Simulation summary

DFT-r2SCAN predicts that CuZr$_{4}$Sc (P4/mmm, #123) has an unsigned quadrupole coupling constant (QCC) of Cu of 16.1 MHz and a max. NQR freq. (Cu) of 8.06 MHz.
DFT-HSE06 predicts that CuKAsO$_{4}$ (I$\bar{4}$, #82) has a calculated E$_{g}$^dir of 3.76 eV.
r2SCAN+U gives KFe3(HPO4)2(H2PO4)F2 (C2/c) a distance to the convex hull of 0.0 meV/atom and a ρ of 3.16 g/cm^3.
DFT-r2SCAN predicts that AgAc$_{2}$O$_{4}$ (I4/mmm, #139) has a L* of 32, a CIELAB red-green coordinate a* of 8, a b* value of -6 and a colour coordinate C* (CIELAB) of 10.
r2SCAN+rVV10 predicts that SnNaICl$_{2}$ (P2$_{1}$/m, #11) has a calculated E$_{g}$^dir of 3.12 eV and a bandgap calculated with spin–orbit coupling (SOC) of 2.90 eV.
DFT-r2SCAN gives YSc2Pd4In (R-3m) a shear modulus G of 32.7 GPa, a Young's modulus E of 89.6 GPa, a Poisson's ratio of 0.37, a ρ of 8.04 g/cm^3, a bulk modulus of elasticity of 115 GPa and an A$_{U}$ of 0.27.
r2SCAN shifted to the HSE06 gap predicts that SrAg2SnS4 (I222) has a refractive index for 589 nm light polarised parallel to the a-axis of 2.76, a refractive index for 589 nm light polarised parallel to the b-axis of 2.74 and a n$_{c}$(589 nm) of 2.50.
DFT-r2SCAN predicts that In$_{2}$IrCe (Cmcm, #63) has a Ce 5d electron count per atom (filled states) of 2.1, a normalized first moment of the occupied Ce 5d projected density of states about E$_{F}$ of -2.86 eV, a Ce 4f electron count per atom (filled states) of 1.2, a normalized first moment of the occupied Ce 4f projected density of states about E$_{F}$ of -0.34 eV, an Ir 5d electron count per atom (filled states) of 8.1 and a normalized first moment of the occupied Ir 5d projected density of states about E$_{F}$ of -2.59 eV.